Calculated properties

B3LYP-D4/C-PCM run on INT2 structure on the aqueous-phase pathway for Si–O scission of SiF3-OSiH3 (a molecular model of SiO2) by the OH⁻ anion, 4 further explicit waters, etchant at 1 mol/L, associative path; at this point: adduct finished: internuclear distance of the scissile Si–O bond to the leaving group = 1.751 angstrom
B3LYP-D4/C-PCM run on third intermediate in the aqueous cleavage of the Si-O bond of SiF3-OSi(OH)F2 (a cluster model of SiO2) by water (helped by H3PO4), 3 further explicit waters, etchant at 1 mol/L, associative path; at this point: adduct finished: internuclear distance of the scissile Si–O bond to the leaving group = 2.002 angstrom
B3LYP-D4/C-PCM run on first saddle point along the Si–O bond-breaking path for Si(OH)F2-OSiH3 (SiO2 cluster model) + H2O in the aqueous phase, 4 further explicit waters, in pure water, associative path; at this point: Si-O forms finished: internuclear distance of the scissile Si–O bond to the leaving group = 1.620 angstrom, imag. freq. (abs. value) = 123 1/cm, interatomic distance r(Si-O) for the developing bond = 2.189 angstrom, angle between the incoming and leaving groups at the reaction center = 83 deg
B3LYP-D4/C-PCM run on the fourth transition state in the aqueous cleavage of the Si-O bond of Si(NH2)3-OSiH3 (a cluster model of silicon oxynitride) by H2PO4⁻, 3 further explicit waters, etchant at 1 mol/L, associative path; at this point: Si-O forms finished: internuclear distance of the scissile Si–O bond to the leaving group = 1.646 angstrom, imag. freq. (abs. value) = 125 1/cm, interatomic distance r(Si-O) for the developing bond = 2.741 angstrom, angle between the incoming and leaving groups at the reaction center = 168 deg
B3LYP-D4/C-PCM run on first transition state in the aqueous cleavage of the Si-O bond of Si(OH)3-OH by water (helped by F⁻), 3 further explicit waters, etchant at 1 mol/L, associative path; at this point: Si-O forms and 2 H transfers finished: internuclear distance of the scissile Si–O bond to the leaving group = 1.690 angstrom, imag. freq. (abs. value) = 562 1/cm, interatomic distance r(Si-O) for the developing bond = 1.875 angstrom, angle between the incoming and leaving groups at the reaction center = 90 deg
B3LYP-D4/C-PCM run on the third transition state in the aqueous cleavage of the Si-O bond of Si(OSiH3)F2-OSiH3 (a cluster model of SiO2) by acid hydrolysis with H3O⁺, 1 further explicit water, etchant at 1 mol/L, associative path; at this point: H transfer finished: internuclear distance of the scissile Si–O bond to the leaving group = 1.612 angstrom, imag. freq. (abs. value) = 100 1/cm
B3LYP-D4/C-PCM run on the second transition state in the aqueous cleavage of the Si-O bond of Si(CH3)2(OH)-OSi(OH)3 (a cluster model of a low-k organosilicate) by H2F3⁻, 3 further explicit waters, etchant at 1 mol/L, associative path; at this point: Si-O breaks finished: internuclear distance of the scissile Si–O bond to the leaving group = 2.245 angstrom, imag. freq. (abs. value) = 71 1/cm
B3LYP-D4/C-PCM run on first intermediate species in the splitting of the Si–O linkage of SiF3–OSi(OH)3 (a molecular cluster model of SiO2) by HF attack in water, 2 further explicit waters, etchant at 1 mol/L, associative path; at this point: adduct finished: internuclear distance of the scissile Si–O bond to the leaving group = 1.651 angstrom
B3LYP-D4/C-PCM run on second transition state in the aqueous cleavage of the Si-O bond of Si(C6H5)(OH)2-OSiH3 (a cluster model of a low-k film or a silane's monolayer) by HF with H3O⁺, 3 further explicit waters, etchant at 1 mol/L, its parts already together, associative path; at this point: H transfer finished: internuclear distance of the scissile Si–O bond to the leaving group = 1.837 angstrom, imag. freq. (abs. value) = 464 1/cm
B3LYP-D4/C-PCM run on second activated complex formed as H3PO4 splits the silicon–oxygen bond of Si(OSiH3)F2-OSiH3 (a cluster mimicking SiO2) in aqueous solution, 3 further explicit waters, etchant at 1 mol/L, associative path; at this point: H transfer finished: internuclear distance of the scissile Si–O bond to the leaving group = 1.642 angstrom, imag. freq. (abs. value) = 567 1/cm
B3LYP-D4/C-PCM run on second intermediate of the Si(OH)F2–OSiH3 cluster (modelling SiO2) during hydrolytic cleavage of its Si–O bond in water, 6 further explicit waters, in pure water, associative path; at this point: adduct finished: internuclear distance of the scissile Si–O bond to the leaving group = 1.656 angstrom
B3LYP-D4/C-PCM run on the first transition state in the aqueous cleavage of the Si-O bond of Si(OH)3-OSi(OH)2F (a cluster model of SiO2) by H3PO4, 3 further explicit waters, etchant at 1 mol/L, associative path; at this point: Si-O forms and 2 H transfers finished: internuclear distance of the scissile Si–O bond to the leaving group = 1.635 angstrom, imag. freq. (abs. value) = 136 1/cm, interatomic distance r(Si-O) for the developing bond = 2.205 angstrom, angle between the incoming and leaving groups at the reaction center = 85 deg
ωB97X-D3(BJ) run on the transition state of the gas-phase reaction Si(CH3)3(OCH3) + SiCl(OSiH3)3 → SiCl(CH3)3 + Si(OCH3)(OSiH3)3, singlet path; second reactant: a molecular model of a chloride; surface modeled: silica finished: Si···O separation in the nascent bond = 1.68 angstrom, Mayer bond order (MBO) of the Si–O bond being formed = 0.93
B3LYP-D4/C-PCM run on the second transition state in the aqueous cleavage of the Si-O bond of Si(NH2)2(OH)-OSiH3 (a cluster model of silicon oxynitride) by F⁻ with NH4⁺, 3 further explicit waters, etchant at 1 mol/L, its parts already together, associative path; at this point: H transfer finished: internuclear distance of the scissile Si–O bond to the leaving group = 1.665 angstrom, imag. freq. (abs. value) = 974 1/cm
B3LYP-D4/C-PCM run on the second intermediate in the aqueous cleavage of the Si-O bond of Si(OH)3-OSi(OH)2F (a cluster model of SiO2) by HF with H3O⁺, 3 further explicit waters, etchant at 1 mol/L, its parts already together, associative path; at this point: adduct finished: internuclear distance of the scissile Si–O bond to the leaving group = 1.961 angstrom, length of the new Si-F bond = 1.657 angstrom, new bond–leaving group bond angle = 176 deg
B3LYP-D4/C-PCM run on first transition state of Si-O bond breaking in the aqueous etching of SiO2 by HF (modeled with the Si(OH)3-OSi(OH)3 cluster), 2 further explicit waters, etchant at 1 mol/L, associative path; at this point: Si-F forms and H transfer finished: internuclear distance of the scissile Si–O bond to the leaving group = 1.651 angstrom, imag. freq. (abs. value) = 173 1/cm, interatomic distance r(Si-F) for the developing bond = 2.116 angstrom, angle between the incoming and leaving groups at the reaction center = 83 deg
ωB97X-D3(BJ) run on gas-phase reaction SiCl(CH3)2(OCH3) + CH3OH → SiCl(CH3)(OCH3)2 + CH4 finished: distance between the newly bonded Si and O atoms in the first product = 1.62 angstrom, BO_Mayer(Si–O) of the new bond in product 1 = 1.24, Hirshfeld atomic charge of silicon in product 1 = 0.47 e, H-C distance (new bond, second product) = 1.10 angstrom, Mayer bond order (MBO) of the newly formed H–C bond in the second product = 1.00
ωB97X-D3(BJ) run on exchange reaction SiH2(OCH3)2(g) + BH3(g) → SiH3OCH3(g) + BH2OCH3(g) finished: distance between the Si and O atoms of the reacting bond in the first reactant = 1.64 angstrom, Si–O Mayer bond order in the first reactant (reacting bond) = 1.16, Hirshfeld partial charge on the Si atom of the first reactant = 0.44 e, second reactant's reacting B–H bond length = 1.20 angstrom, MBO of the reacting B–H bond in reactant 2 = 0.98, Hirshfeld atomic charge q(B) in the second reactant = 0.18 e
B3LYP-D4/C-PCM run on second TS of hydrolytic Si–O bond scission by H2O in aqueous Si(OH)2F-OSi(OH)3 (a molecular model of SiO2), 6 further explicit waters, in pure water, associative path; at this point: H transfer finished: internuclear distance of the scissile Si–O bond to the leaving group = 1.700 angstrom, imag. freq. (abs. value) = 176 1/cm
B3LYP-D4/C-PCM run on second intermediate in the aqueous cleavage of the Si-O bond of Si(OH)2F-OH by acid hydrolysis with H3O⁺, 3 further explicit waters, etchant at 1 mol/L, associative path; at this point: adduct finished: internuclear distance of the scissile Si–O bond to the leaving group = 1.717 angstrom
B3LYP-D4/C-PCM run on the second intermediate in the aqueous cleavage of the Si-O bond of Si(OH)3-OH by water (helped by H2PO4⁻), 3 further explicit waters, etchant at 1 mol/L, associative path; at this point: adduct finished: internuclear distance of the scissile Si–O bond to the leaving group = 1.917 angstrom
B3LYP-D4/C-PCM run on third transition state in the aqueous cleavage of the Si-O bond of SiF3-OAl(OH)3⁻ (a cluster model of a silicate of Al) by HF2⁻, 3 further explicit waters, etchant at 1 mol/L, associative path; at this point: H transfer (remark: continuum solvation is poor at so high a charge) finished: internuclear distance of the scissile Si–O bond to the leaving group = 1.797 angstrom, imag. freq. (abs. value) = 558 1/cm
B3LYP-D4/C-PCM run on TS4 of Si-O bond breaking in Si(OSiH3)2(OH)-OH (SiO2 cluster model) by H2O in water, 3 further explicit waters, in pure water, associative path; at this point: Si-O breaks finished: internuclear distance of the scissile Si–O bond to the leaving group = 2.271 angstrom, imag. freq. (abs. value) = 127 1/cm
B3LYP-D4/C-PCM run on third reaction intermediate for HF-induced rupture of the Si-O bond in a Si(OH)F2-OSiH3 cluster representing SiO2, in aqueous solution, 1 further explicit water, etchant at 1 mol/L, associative path; at this point: adduct finished: internuclear distance of the scissile Si–O bond to the leaving group = 1.876 angstrom